Calculated properties

DFT-LDA predicts that a substitutional Cl impurity at the C site in alpha-titanium aluminum carbide 312 (site fraction 1/16) has a density of states within about 0.4 eV of the Fermi level of 0.380 states/eV per atom.